Q: What does DFT-PBEsol give for Na$_2$AuCuSe$_2$ (space group C2/m)?
A: The mean distance from the Na site to its 9 nearest neighbours is 3.221 Å.